formula & system & theory & remark & result \\
\hline
bare Ta(110) & band of the bend of CH bonded to two C and two Ta (mixed with the skeletal bend at CH bonded to two C and two Ta; the 9th highest in wavenumber of 9 such; one mode per cell) at the reacting site after the step RuCp2 → Ru(C5H5)* + C5H5*, 1.2 nm² cell & r2SCAN+rVV10 & not checked against measurements; the product may have lower forms & absolute IR intensity A per cell (E-field perpendicular to the surface) 0.8 km/mol \\
reaction Hf(CH3OH)(MeCp)2(NH2)* → Hf(MeCp)2(NH2)* + CH3OH* on Hf/N-terminated HfN(100) & - & harmonic transition-state theory on optB88-vdW//rev-vdW-DF2 & the same calculation in rev-vdW-DF2 missed its lab check on barriers & log10 of the forward rate coefficient in s⁻¹ at 200 °C 7.7; log10 of the forward rate coefficient in s⁻¹ at 300 °C 8.6; log10 of the forward rate coefficient in s⁻¹ at 400 °C 9.3; log10 of the reverse rate constant in s⁻¹ at 300 °C, per site at unit coverages 5.8 \\